{"compound": "the reaction Ru(acac)2(CO)2* → Ru(acac)2(CO)* + CO* on Al-terminated RuAl(100) precovered with 22.3 Ru per nm²", "system": "1.61 nm² cell, acac: acetylacetonate", "method": "harmonic transition-state theory on optB88-vdW//rev-vdW-DF2", "remark": "the same calculation in rev-vdW-DF2 missed its lab check on clean surfaces' barriers; the program warned about an electronic state; the search may have missed a lower arrangement of the layer; may be too fast, as any rise to the separated fragments isn't counted", "base-10 logarithm of the forward reaction rate constant in s⁻¹ at 200 °C": 1.3, "base-10 logarithm of the forward reaction rate constant in s⁻¹ at 300 °C": 3.5, "base-10 logarithm of the forward reaction rate constant in s⁻¹ at 400 °C": 5.1, "base-10 logarithm of the reactive sticking coefficient at 300 °C": 0.0}
{"compound": "reactant complex of the gas-phase ligand exchange VOCl3 + Al(N(CH3)2)3 → VO(N(CH3)2)Cl2 + Al(N(CH3)2)2Cl", "system": "calculated as a singlet", "method": "ωB97X-D3(BJ)", "entropy with respect to the infinitely separated reactants (298 K, 1 bar) [J/(mol K)]": -196.8, "O–Al bond length (additional bond between the reactants) [Å]": 1.97, "Mayer bond order of the additional O–Al bond between the two reactants": 0.48, "net Hirshfeld charge on the first reactant moiety [e]": -0.08}
{"compound": "hexagonal germanium(IV) oxide", "system": "yttrium incorporated on the germanium sublattice adjacent to phosphorus incorporated on the germanium sublattice (Y_{Ge}–P_{Ge}), charge 0, C1 symmetry, local vibrational mode: the 3rd highest of 9, mainly a stretch of O-P", "method": "PBEsol at r²SCAN's lattice", "remark": "its lab check passed, but had no case like this; may lie within the host's longitudinal optical band", "wave number within the harmonic approximation [cm⁻¹]": 1009}
{"compound": "Q³ α-cristobalite SiO2(101) surface (4.9 SiOH nm⁻²)", "system": "band of the O-H stretch of hydrogen-bonded OH bonded to Hf and Si (one mode per cell) at the reacting site before the step O-HfCl3* + MeNH2 → O-HfCl2(NHMe)* + HCl (earlier: HfCl4 binds at O-H and loses Cl as HCl), slab model with a cell area of 1.6 nm²", "method": "PBEsol", "remark": "such values missed their lab check in r2SCAN+rVV10", "wave number (harmonic) [cm⁻¹]": 3267}
{"compound": "monoclinic ZrO2", "space_group": "P21/c", "system": "interstitial C, net spin 1 μB at charge -1 and 0 μB at charge -2, in a metastable form at charge -1", "method": "HSE06", "remark": "one charge is never the lowest (negative U); such values missed their lab check", "emission bandwidth at 0 K for electron capture by a center of charge -1 [eV]": 0.53}
{"compound": "Mn at the coincidence interface of Cu(111) with two sheets of 2H-MoS2", "system": "1.04 nm² of interface per solute atom, surface cell ratio 19:12, relative rotation 6.6°, residual MoS2 strain -0.2% / -0.2%", "method": "r²SCAN+rVV10", "remark": "not checked against measurements; an idealized interface, with no sites tried inside the MoS2", "solute binding energy at the most stable site relative to a substitutional site in bulk Cu, negative if bound [eV]": -0.05}
{"compound": "outward migration of nitrogen at the Ir(211) stepped surface", "system": "adsorbed nitrogen at 9.6 atoms per nm² (7 per cell), only the most loosely bound atom below the surface, moving from its most favorable site between 2.15 and 4.3 Å deep to the most favorable one at most 2.15 Å deep", "method": "r²SCAN+rVV10 + harmonic transition-state theory on rescaled rev-vdW-DF2 geometries and vibrations", "remark": "not checked against measurements", "decadic logarithm of the 200 °C rate coefficient in s⁻¹": -1.8, "decadic logarithm of the 300 °C rate coefficient in s⁻¹": 0.8, "decadic logarithm of the 400 °C rate coefficient in s⁻¹": 2.7}
{"compound": "intermediate in the aqueous cleavage of the Si-Br bond of Si(SiH3)3-Br (a cluster model of silicon after a halogen's etch) by HF", "system": "6 further explicit waters, etchant at 1 mol/L, associative path; at this point: adduct", "method": "ωB97M-V/SMD//B3LYP-D4", "WBI of the Si–Br bond to the leaving group": 0.26, "intrinsic atomic orbital partial charge on the central silicon atom [e]": 0.42, "net atomic charge of the leaving Br from IAO population analysis [e]": -0.69, "Si-F Wiberg bond order (new bond)": 0.44}
{"compound": "Al2O3 layer on the (001) surface of silicon", "system": "O atom (bonded to 2 Al at 1.70 to 1.71 Å with an angle of 137°; 6.1 Å from the defect's centre; 3.6 Å into the amorphous Al2O3 from the other interface) at an O vacancy (charge 0; 6.7 Å into the amorphous Al2O3 from the interface) in a stack", "method": "PBEsol ΔSCF on HSE06 geometries", "remark": "atoms' shifts narrowly missed their lab check; one small model of the interface; includes a wider rearrangement of the stack", "O 1s core-electron binding energy shift (ΔCEBE), zeroed at the interior average of the amorphous Al2O3 film without the defect [eV]": -1.67, "initial-state O 1s CLS vs. the mean line of the defect-free a-Al2O3 interior [eV]": -1.62, "screening contribution to the O 1s binding-energy shift with respect to the average inside the a-Al2O3 without the defect [eV]": -0.05}
{"compound": "reaction Mo(CH2CHCH2)Cp(CO)2* → Mo(CH2CHCH2)(CO)2* + (Cp)* on Mo(110) precovered with 4.6 O per nm²", "system": "periodic surface cell of 1.75 square nanometres", "method": "optB88-vdW//rev-vdW-DF2", "remark": "the same calculation in rev-vdW-DF2 missed its lab check on clean surfaces' barriers; the barrier may be too high, as the path starts above the reactants' lowest state; any barrier to entering the layer is left out; DFT didn't follow the whole path", "E_TS − E(gas-phase reactant) [eV]": -2.22}
{"compound": "amorphous form of Ga2O3", "system": "Ga atom (neighbours O at 1.82, 1.83 and 1.94 Å; H at 1.55 Å; nearest metal Ga at 2.84 Å; 1.55 Å from the defect) at an O vacancy holding two H (charge 0; as two H on metals; the missing O was bonded to 3 Ga; nearest metals Ga at 1.7 Å, Ga at 2.1 Å, Ga at 2.9 Å, Ga at 3.2 Å and Ga at 3.5 Å)", "method": "HSE06 ΔSCF on r²SCAN geometries", "remark": "not checked against measurements; a learned potential made the glass", "E_B(Ga 2p) − ⟨E_B(Ga 2p, defect-free film)⟩ [eV]": -0.85}
{"compound": "GaAlAs2:Cd (P-4m2, [Cd] = 6.8×10²⁰ cm⁻³, 6.25% of Al sites)", "system": "ordered alloy supercell, periodic charge-neutral doping, pristine r2SCAN lattice constants, SOC not included", "method": "HSE06 on r²SCAN geometries", "remark": "this method missed its lab check", "optical effective mass along c of the undoped host in the rigid-band approximation at the same hole concentration [m_e]": 0.467, "m*_opt ⊥ c (rigid-band model of the undoped host at the same hole density) [m_e]": 0.471}
{"compound": "lone rhenium atom on a free-standing one-layer 1H-WS2 membrane with a small pore of two neighbouring missing S columns", "method": "rev-vdW-DF2 on r²SCAN+rVV10 geometries", "remark": "not checked against measurements; a trap on the path costs more to leave; leaving the opening costs more", "penetration barrier through the sheet from the landing site [eV]": 1.67}
{"compound": "amorphous InGaO_x (In/Ga = 1/1)", "system": "O atom (bonded to 2 In and 1 Ga; 3.99 Å from the defect) at interstitial H (charge +1; as a hydroxyl; nearest metals In at 2.5 Å, Ga at 2.5 Å, Ga at 2.7 Å, Ga at 3.1 Å and Ga at 3.1 Å)", "method": "HSE06 on r²SCAN geometries", "remark": "such values missed their lab check; a learned potential made the glass; includes a lasting rearrangement of the glass", "¹⁷O quadrupole coupling constant (C_Q) [MHz]": 6.00}
{"compound": "amorphous In-Ga oxide (In:Ga = 1:2)", "system": "O atom (bonded to 1 In and 2 Ga; 3.14 Å from the defect) at an O vacancy holding one H (charge -1; as H on metal; the missing O was bonded to 1 In and 2 Ga; nearest metals Ga at 1.5 Å, In at 1.6 Å, Ga at 2.3 Å, Ga at 3.3 Å and In at 3.4 Å)", "method": "LAK on r²SCAN geometries", "remark": "such values missed their lab check; a learned potential made the glass; metals trap two of the electrons, and in HSE06 such forms are almost never as stable as charge +1", "¹⁷O quadrupole coupling constant (C_Q) [MHz]": 5.24}
{"compound": "atomic N adsorbed on Rh(111) precovered with 3.0 PF3 per nm²", "system": "1.01 nm² cell", "method": "RPBE//rev-vdW-DF2", "remark": "the same calculation in rev-vdW-DF2 missed its lab check on clean surfaces", "formation energy with NH3(g) and H2(g) as reference states [eV]": 0.85, "adsorption energy relative to that on the clean surface (positive = destabilized) [eV]": 0.08}
{"compound": "Na/In co-substituted wurtzite ZnO with cation-site fractions of 25% Na and 25% In", "system": "cell and ions relaxed to zero stress, single Zn24Na12In12O48 SQS cell", "method": "r2SCAN", "remark": "not checked against measurements", "open-circuit LA velocity along c, v_L^D [km s⁻¹]": 4.72}
{"compound": "H-passivated Si0.5Ge0.5(100)-2×1 surface with one H atom per dimer atom", "system": "band of the N-C stretch of CH2 bonded to C and N (mixed with the N-C stretch of CH3 bonded to N; the higher in wavenumber of 2 such; 3 modes per cell) at the reacting site after the step Si-H* + Hf(NEtMe)4 → Si-Hf(NEtMe)3* + HNEtMe, slab model with a cell area of 1.2 nm²", "method": "rev-vdW-DF2", "remark": "one random arrangement of the alloy; the product may have lower forms", "intensity-weighted harmonic frequency ΣI_iω_i/ΣI_i [cm⁻¹]": 1152}
{"compound": "reactant complex of the gas-phase ligand exchange Nb((CH3)3CN)(N(CH3)2)3 + Zn(C2H5)2 → Nb((CH3)3CN)(N(CH3)2)2(C2H5) + Zn(N(CH3)2)(C2H5)", "system": "calculated as a singlet", "method": "r²SCAN-D4//ωB97X-D3(BJ)", "remark": "not checked against measurements", "ΔH(298 K) relative to separated reactants [kJ/mol]": -47.9}
{"compound": "*Al(CH3)3 decomposition to *Al(CH3)2 + *CH3 over the Al-terminated (110) facet of Al3Ti already covered by 8.6 Br adatoms per nm²", "system": "periodic surface cell of 1.4 square nanometres", "method": "optB88-vdW//rev-vdW-DF2", "remark": "the same calculation in rev-vdW-DF2 missed its lab check on clean surfaces' barriers; the layer has a lower arrangement that the search missed; the surface itself rearranges; counts from the reactant's rearranged layer; the top may be too high, as its layer is in a higher form than the reactant's; may include a further rebuilding of the surface; any barrier to entering the layer is left out", "E_TS − E(gas-phase reactant) [eV]": 0.15}
{"compound": "aqueous cleavage of the Si-O bond of Si(OH)3-OAs(OH)2 (a cluster model of arsenic-doped oxide) by HF with HCl", "system": "reactants plus 3 explicit H2O, preformed etchant complex conc. 1 M, associative mechanism", "method": "ωB97M-V/C-PCM//B3LYP-D4", "remark": "this method missed its lab check; in ωB97M-V/SMD it lies below a neighboring minimum, so is no barrier from that side", "free energy of the hydrogen-transfer transition state TS2 with respect to the isolated reactants at 25 °C [kJ/mol]": 27.0, "Gibbs free energy of TS3 (H transfer) relative to the separated reactants at 25 °C [kJ/mol]": 28.5}
{"compound": "Sb substituted at the Ni position in non-crystalline Ni55W45", "system": "site-averaged", "method": "RPBE on r²SCAN geometries", "remark": "not checked against measurements; a learned potential made the glass; only 2 sites gave a value; sites were chosen for an easy hop of the host's atom", "E_b(solute–V_Ni), neighbouring pair, positive for attraction [eV]": 0.25, "barrier to jump into a neighbouring Ni vacancy [eV]": 0.63}
{"compound": "hexagonal lanthanum sesquioxide", "space_group": "P-3m1", "system": "aluminum incorporated on the lanthanum sublattice (Al_{La})", "method": "r²SCAN with HSE06 band edges", "remark": "r2SCAN misplaces the host's 4f levels; the host's gap may be too narrow; the carriers probably lie mostly on the host's atoms", "(0/-) acceptor level above the valence band [eV]": 4.74, "(0/-) acceptor level below the conduction band [eV]": 0.55}
{"compound": "rutile titanium(IV) oxide", "space_group": "P4_2/mnm", "system": "iridium incorporated on the titanium sublattice (Ir_{Ti}), charge +2, spin 3/2, about D2h symmetry, nucleus: Ir with 6 O at 1.89 to 1.94 Å, part of the defect and with the most spin", "method": "PBEsol on HSE06 geometries", "remark": "transition-metal guests' couplings missed their lab check; the orbital term is left out, and may be large; the isotropic part lacks core polarization", "anisotropic ¹⁹³Ir hyperfine constant b (A∥ = a + 2b) [MHz]": -0.97}